Calculated properties

* InGaZnO4 (amorphous, low density, 4.75 g/cm³), Ga atom (bonded to 4 O at 1.80 to 1.87 Å), defect-free, quenched sample 1: DFT-r2SCAN (remark: such values missed their lab check; a learned potential made the glass; the sign means little, as η is near 1) NQCC C_Q for Ga-71 -12.1 MHz, ηQ 1
* amorphous gallium-zinc oxide (1:1 Ga:Zn), Ga atom (bonded to 4 O; 1.76 Å from the defect) at an O vacancy (charge +2; the missing O was bonded to 2 Ga and 2 Zn; nearest metals Ga at 1.8 Å, Ga at 2.4 Å, Zn at 2.5 Å, Zn at 2.8 Å and Zn at 2.8 Å): LAK on r2SCAN geometries (remark: such values missed their lab check; a learned potential made the glass; includes a lasting rearrangement of the glass) NQCC C_Q for Ga-71 -15.7 MHz
* amorphous multicomponent oxide with In, Ga and Zn cations in a mole ratio of 10:1:1, Ga atom (bonded to 5 O at 1.89 to 1.99 Å), defect-free, quenched sample 2: DFT-r2SCAN (remark: such values missed their lab check; a learned potential made the glass) NQCC C_Q for Ga-71 7.2 MHz, ηQ 0.35
* amorphous In-Ga-Zn oxide (In:Ga:Zn = 1:2:1), Ga atom (bonded to 4 O; 3.68 Å from the defect) at interstitial H (charge +1; as a hydroxyl; nearest metals Zn at 2.4 Å, Zn at 2.5 Å, Zn at 2.7 Å, Ga at 3.1 Å and Ga at 3.1 Å): LAK on r2SCAN geometries (remark: such values missed their lab check; a learned potential made the glass) NQCC C_Q for Ga-71 9.2 MHz
* amorphous multicomponent oxide with In, Ga and Zn cations in a mole ratio of 4:1:1, Ga atom (bonded to 5 O; 3.42 Å from the defect) at an O vacancy (charge 0; the missing O was bonded to 3 In and 1 Zn; nearest metals In at 1.7 Å, In at 2.1 Å, Zn at 2.3 Å, In at 2.4 Å and Zn at 3.3 Å): DFT-r2SCAN (remark: such values missed their lab check; a learned potential made the glass; it may ionize in a larger cell; the sign means little, as η is near 1) NQCC C_Q for Ga-71 12.4 MHz, ηQ 0.91
* amorphous indium-gallium oxide (1:5 In:Ga), Ga atom (bonded to 4 O; to 5 O without the defect; 2.53 Å from the defect) at an O vacancy (charge 0; the missing O was bonded to 2 In and 2 Ga; nearest metals In at 2.0 Å, In at 2.0 Å, Ga at 2.1 Å, Ga at 2.5 Å and Ga at 3.1 Å): DFT-r2SCAN (remark: such values missed their lab check; a learned potential made the glass) NQCC C_Q for Ga-71 24.9 MHz, ηQ 0.39
* amorphous multicomponent oxide with In, Ga and Zn cations in a mole ratio of 1:4:1, Ga atom (neighbours O at 1.82, 1.86 and 1.94 Å; H at 1.56 Å; nearest metal Ga at 3.02 Å; 1.56 Å from the defect) at an O vacancy holding one H (charge +1; as H on metal; the missing O was bonded to 3 Ga; nearest metals Ga at 1.8 Å, Ga at 2.3 Å, Ga at 2.8 Å, Ga at 3.0 Å and Ga at 3.1 Å): DFT-r2SCAN (remark: such values missed their lab check; a learned potential made the glass; the sign means little, as η is near 1) NQCC C_Q for Ga-71 -25.5 MHz, ηQ 0.92
* amorphous In-Ga-Zn oxide (In:Ga:Zn = 2:1:2), Ga atom (with a share of the trapped electrons; neighbours O at 1.85, 1.90 and 1.94 Å; nearest metal Ga at 2.54 Å; 1.61 Å from the defect) at an O vacancy (charge 0; the missing O was bonded to 1 In and 2 Ga; nearest metals Ga at 1.6 Å, Ga at 1.6 Å, In at 2.7 Å, Ga at 3.2 Å and Zn at 3.3 Å): HSE06 on r2SCAN geometries (remark: such values missed their lab check; a learned potential made the glass) NQCC C_Q for Ga-71 -20.9 MHz, ηQ 0.64